DFT results

At the DFT (r2SCAN) level, YZnGa [P6₃/mmc] shows a colour parameter L* of 73, an a* value of 8, a b* value of 8 and a CIELAB chroma of 11.
At the DFT (r2SCAN) level, Ca₃Sn₅ [Cmcm] shows a colour parameter L* of 84, an a* value of -2, a b* value of 4 and a CIELAB chroma of 4.